Simulation summary

When monoclinic Co₂Ir₃W [C2/m] is calculated with PBEsol, the lowest optical phonon at the zone centre (negative if imaginary) is 86.24 cm⁻¹. When hexagonal AuNiMn₄N₂ [P6̄m2] is calculated with SevenNet-0 (machine-learned potential), the lowest optical phonon at the zone centre (negative if imaginary) is 45.76 cm⁻¹. When monoclinic Ba₄SbI₅ [C2/m] is calculated with PET-MAD-S 1.6 (machine-learned potential) (remark: doubtful), the lowest optical phonon at the zone centre (negative if imaginary) is 16.60 cm⁻¹. When trigonal AlGaNP [P3m1] is calculated with PBEsol, the lowest optical phonon at the zone centre (negative if imaginary) is 109.2 cm⁻¹. We ran PBEsol on Y5Zn [P4/mmm] and found that its lowest optical phonon at the zone centre (negative if imaginary) is 61.69 cm⁻¹. We ran MACE-MPA-0 (machine-learned potential) on hexagonal Fe₃RuTa₂ [P6₃/mmc] and found that its lowest optical phonon at the zone centre (negative if imaginary) is 55.94 cm⁻¹. When rhombohedral ZnAgPt₂Sc₄ [R3̄m] is calculated with PBEsol, the lowest optical phonon at the zone centre (negative if imaginary) is 56.24 cm⁻¹. We ran MACE-MPA-0 (machine-learned potential) on tetragonal BiNi₂LaSb [P4/nmm] and found that its lowest optical phonon at the zone centre (negative if imaginary) is -51.06 cm⁻¹. We ran PET-MAD-S 1.6 (machine-learned potential) on Ag2V2TiS6 [C2/m] and found that its lowest optical phonon at the zone centre (negative if imaginary) is 31.53 cm⁻¹. When orthorhombic RuTa₂Sc [Immm] is calculated with PBEsol, the lowest optical phonon at the zone centre (negative if imaginary) is 133.6 cm⁻¹. We ran PET-MAD-S 1.6 (machine-learned potential) on tetragonal PtTl₂Cl₄Br₂ [I4/mmm] and found that its lowest optical phonon at the zone centre (negative if imaginary) is 21.28 cm⁻¹. We ran PBEsol on monoclinic In₄ScN₅ [Cm] and found that its lowest optical phonon at the zone centre (negative if imaginary) is 92.20 cm⁻¹. When orthorhombic Cd₄BeTe₅ [Imm2] is calculated with PBEsol, the lowest optical phonon at the zone centre (negative if imaginary) is 29.89 cm⁻¹. When Fe5Ni6Cu [Cmmm] is calculated with r2SCAN, the lowest optical phonon at the zone centre (negative if imaginary) is 137.5 cm⁻¹. When rhombohedral AlCu₅AgPt [R3m] is calculated with PET-OMat-S (machine-learned potential), the lowest optical phonon at the zone centre (negative if imaginary) is 74.06 cm⁻¹. When rhombohedral Ga₄BAs₄Sb [R3m] is calculated with PBEsol, the lowest optical phonon at the zone centre (negative if imaginary) is 37.54 cm⁻¹. When hexagonal Al₃ZnMg₃ [P6₃/m] is calculated with PBEsol, the lowest optical phonon at the zone centre (negative if imaginary) is 83.13 cm⁻¹. We ran PBEsol on tetragonal Al₄GaIr [I4₁/amd] and found that its lowest optical phonon at the zone centre (negative if imaginary) is 108.0 cm⁻¹. We ran PBEsol on tetragonal CuPdHfSi₂ [I4̄m2] and found that its lowest optical phonon at the zone centre (negative if imaginary) is 105.9 cm⁻¹. When trigonal Zr₃Hf₂N₄ [P3̄m1] is calculated with SevenNet-l3i5 (machine-learned potential), the lowest optical phonon at the zone centre (negative if imaginary) is 59.86 cm⁻¹. When orthorhombic Sn₃Mg₄ [Immm] is calculated with MACE-MPA-0 (machine-learned potential), the lowest optical phonon at the zone centre (negative if imaginary) is 31.56 cm⁻¹. When BaSrAl2 [Cmcm] is calculated with PBEsol, the lowest optical phonon at the zone centre (negative if imaginary) is 56.01 cm⁻¹. When monoclinic V₂TiBaO₈ [C2/m] is calculated with PBEsol, the lowest optical phonon at the zone centre (negative if imaginary) is 26.06 cm⁻¹. When orthorhombic Sn₂CaTe₃ [Immm] is calculated with PBEsol, the lowest optical phonon at the zone centre (negative if imaginary) is 45.58 cm⁻¹.